According to hybrid DFT (HSE06), the (11-20) face of CuInSn (R-3m) (8.9 Å thick) (remark: doubtful: it includes the strain energy of another functional's geometry) has a surface formation energy of 0.57 J/m^2.
At the DFT (r2SCAN) level, Rh6Bi3Te8Se (P1) (intermediate defect pair) (remark: doubtful: the reference from which the result counts may be unsound) shows an energy of the pair relative to the two isolated defects of 0.096 eV.
At the DFT (r2SCAN) level, the (100) face of In5P2As3 (I-4m2) (6.4 Å thick) shows a surface formation energy of 0.67 J/m^2.
According to DFT (PBEsol), the (0001) face of MgFe6Ge4 (R-3m) (19.5 Å thick) has an E_vac − E_F of 4.77 eV.
At the DFT (r2SCAN) level, the Hf_Nb defect (site 1 of 2) in TiNb3Mo4 (Pmmm) (16.7% Hf substitution) shows a lattice constant a of 3.219 Å, a unit-cell edge length b of 4.551 Å, a c-axis lattice parameter of 9.054 Å, a ⟨d⟩ from the doped site to its 8 NNs of 2.808 Å and a relative change in volume per atom of 0.788 %.
According to DFT (r2SCAN), a neutral La-on-Zr antisite in LaZrAs (P4/nmm) (24-atom cell) has an average outward breathing displacement of the defect's nearest neighbours of 0.102 Å and a maximum host-atom displacement of 0.145 Å.
At the MS1 level, a (001)-oriented slab of MnAl2Ge (about 8 Å thick, orientation given in the ordered crystal's axes, with thallium in place of the outermost aluminum) shows an electronic density of states near the Fermi level (within about 0.2 eV) of 0.531 states/eV per atom, a spin polarization near the Fermi level of -42.14 % and a maximum local spin moment of 2.774 μB.
At the DFT (PBEsol) level, rhodium monoboride (P63/mmc) shows a mean atomic volume of 10.0 Å³/atom.